## low-density amorphous InGaZnO4 (4.75 g/cm³), Ga atom (bonded to 4 O; 3.40 Å from the defect) at interstitial H (charge -1; as H on metal; nearest metals Ga at 1.6 Å, In at 2.3 Å, Zn at 2.7 Å, Ga at 3.0 Å and Ga at 3.0 Å)
LAK on r2SCAN geometries results
remark: such values missed their lab check; a learned potential made the glass; usually not the lowest form at this charge; includes a lasting rearrangement of the glass
⁷¹Ga quadrupole coupling constant (C_Q): 25.5 MHz